## S3 Se4 Sn4 Te1 (space group P3m1, no. 156)
r2SCAN+D3(BJ) results
volume: 25.7 Å3/atom

## Cu2 Mn1 S2 Se2 Sn1 (space group P-42_1m, no. 113), periodic 2/2 multilayer
RPBE results
magnetic moment per atom: 0.61 Bohr magnetons per atom

## FeCoPt4Ni2 (space group Pmmm), 1 + 1 superlattice
DFT-PBEsol results
density: 16.18 g/cm^3
⟨d_NN⟩: 2.620 Å
a: 3.634 Å
lattice parameter b: 5.340 Å
unit-cell parameter c: 5.355 Å
average distance from Fe to its 12 nearest neighbors: 2.642 Å

## Se1 Te1 W1, 2D sheet
PET-OMat-S (machine-learned potential) results
remark: doubtful: it includes the strain energy of another functional's geometry
ΔE_f: -0.28 eV atom⁻¹

## intermetallic Co4AgAuZn2 (space group P2_1/m, no. 11), periodic 2/2 multilayer
PET-OMat-S (machine-learned potential) results
ΔE_f: 0.18 eV atom⁻¹

## Cs2SnGeI4Br2 (space group Pmmm), 2 + 2 superlattice
DFT-PBEsol results
average distance from Sn to its 6 nearest neighbors: 3.043 Å

## WVO4 (space group Pnc2)
HSEsol results
calculated bandgap: 0.00 eV

## Bi1 Sb1 Se3, 2D sheet
MS2 results
remark: doubtful
IP: 5.72 eV

## Mo2 S4 Se3 Te1 W2 (space group Pm, no. 6), periodic 2/2 multilayer
PET-OMAD-S+D3(BJ) (machine-learned potential) results
volume: 18.1 Å3/atom

## niobium sulfide NbS2, 2D sheet
PBE+D3(BJ) results
WF: 6.06 eV

## Ga2 S1 Se1, 2D sheet, bilayer, 180° twist, S above a hollow site
HSE06@PBE results
remark: doubtful
conduction band minimum below the vacuum level: 3.41 eV

## In2 Se1 Te1, 2D sheet, 2L, θ = 180°, Se atop Te
DFT-HSE06 results
remark: doubtful
conduction band minimum below the vacuum level: 3.88 eV

## sodium lithium bismuth telluride NaLiBi2Te4 (space group Pmma, no. 51), periodic 2/2 multilayer
DFT-r2SCAN results
remark: doubtful: differences from other cells or methods may come from unequal k-meshes, smearings or other settings
hole eff. mass (directional harmonic avg.): 0.600 m0

## Hf1 Se2 Te2 Zr1 (space group C2/m, no. 12), periodic 2/2 multilayer
r2SCAN+D3(BJ)-ATM results
density of states N(E) averaged over approximately E_F ± 0.4 eV: 0.169 states/eV per atom

## Fe2Pt3PdNi2 (space group Pmm2)
DFT-r2SCAN results
remark: doubtful: it includes the strain energy of another functional's geometry
ΔE_f: -0.24 eV atom⁻¹

## MoTe2, sheet, two layers, turned 180°, Te over Te
rev-vdW-DF2 results
a: 3.544 Å
⟨d_NN⟩: 2.736 Å
thickness excluding van der Waals radii: 11.43 Å
vertical separation of the two layer centers: 7.798 Å

## Al1 Ga1 N1 P1 (space group Pm, no. 6), periodic 1/1 multilayer
PET-MAD-S 1.6 (machine-learned potential) results
bulk elastic modulus: 115 GPa

## HfBiZn (space group P4/mmm), 1 + 1 superlattice
LAK results
calculated bandgap: 0.00 eV

## Br1 Cl1 Cs1 I1 Sn1 (space group Pmmm, no. 47), periodic 1/1 multilayer
DFT-PBEsol results
hole eff. mass (directional harmonic avg.): 0.350 m0

## europium strontium gold arsenide EuSrAu2As2 (space group P-3m1, no. 164)
PET-OMat-S (machine-learned potential) results
bulk elastic modulus: 57 GPa

## tantalum carbide TaC (space group P6_3mc, no. 186)
DFT-PBEsol results
density of states N(E) averaged over approximately E_F ± 0.4 eV: 0.351 states/eV per atom

## Hf1 Mo1 Si4 Ti1 W1 (space group Pm, no. 6), periodic 2/2 multilayer
PET-MAD-S 1.6 (machine-learned potential) results
remark: doubtful: it relaxed to a cell whose proportions differ from the given one's by over 8%
G_Hill: 68.42 GPa
E_VRH: 180.3 GPa
isotropic Poisson ratio (VRH): 0.318
longitudinal sound velocity v_l (polycrystalline): 5.556 km/s
v_t (polycrystal): 2.872 km/s
Debye temperature from elastic constants: 384.1 K

## titanium nickel silicide TiNiSi (space group F-43m, no. 216)
RPBE results
conduction-band effective mass: 0.88 m0

## rubidium silver yttrium fluoride RbAgY2F8 (space group P2_1/m, no. 11), periodic 2/2 multilayer
DFT-PBEsol results
average distance from Rb to its 6 nearest neighbors: 2.722 Å
average distance from Ag to its 6 nearest neighbors: 2.535 Å

## S3 Si1 Zn1 (space group Cc, no. 9)
DFT-PBEsol results
remark: doubtful
conduction-band effective mass: 0.48 m0

## tin telluride SnTe2, 2D sheet, 2L, θ = 180°, Te atop Te
RPBE+D3 results
WF: 5.04 eV

## vacancy-ordered double perovskite Rb2SnCl6
PET-OMat-S (machine-learned potential) results
ΔE_f: -1.68 eV atom⁻¹
observed: formation enthalpy = -1529 kJ/mol, or -1.761 eV/atom (single crystal, 298 K)

## S1 Se1 W1 (space group P-3m1, no. 164), periodic 2/2 multilayer
PBE+D3(BJ) results
average ε_∞: 12.38
long-wavelength refractive index n_∞ averaged over polarisation directions: 3.519

## niobium selenide NbSe2, 2D sheet
DFT-PBE results
WF: 5.48 eV

## platinum sulfide PtS2, 2D sheet, 2L, θ = 180°, S atop S
MS2 results
calculated min. direct gap: 1.770 eV

## NbN (space group I41md)
DFT-PBE results
hole eff. mass (directional harmonic avg.): 0.863 m0

## indium selenide InSe, 2D sheet, 2L, θ = 180°, Se atop Se
DFT-r2SCAN results
conduction band minimum below the vacuum level: 4.42 eV